Simulation summary

| Formula | Case | Theory | Remark | Zr 3d5/2 binding energy (referenced to the vacuum level of the adsorbate-free surface, calibrated to one measured line) [eV] |
|---|---|---|---|---|
| bare monoclinic ZrO2(-111) | surface Zr atom (bonded to 6 O and H, and to C of the adsorbate; 1.5 Å below the adsorbate-free surface's top heavy atom) beside intact adsorbed Hf(NEtMe)4, coverage 0.75 per nm² | r2SCAN ΔSCF on r2SCAN+rVV10 geometries | its lab check passed, but had no case like this; its calibration, in a metal, may not carry over; less sure, as electrons probably drifted into a level that the hole pulls down; less sure for a transition metal in a compound | 186.63 |